When KIrS₂ in R3̄m is calculated with r2SCAN+rVV10, the modulus of rigidity (G) is 47 GPa and the elastic modulus (E) is 118 GPa.
When 16H polytype of CdI₂ in P6₃mc is calculated with r2SCAN+rVV10, the splitting between the lowest and next conduction bands at the conduction band minimum is 0.04 eV, the minimum energy spacing between the highest and second-highest valence bands near the band edge is 0.00 eV, the smallest principal effective mass of holes is 1.16 mₑ, the hole effective mass in the heaviest direction is 2.70 mₑ, the abs(E_v↑ − E_v↓) is 0.00 eV and the VB1–VB2 splitting at the VBM is 0.02 eV.
We ran r2SCAN+rVV10 on SrRh₂Sb₂ in P4/nmm and found that its cell volume per atom is 21.8 Å^3/atom.
When Mg₃HgTe₄ in I4̄2m is calculated with DFT (r2SCAN), the ρ is 4.76 g/cm³, the decomposition energy (negative if stable) is 10 meV per atom and the cohesive energy is 2.67 eV atom⁻¹.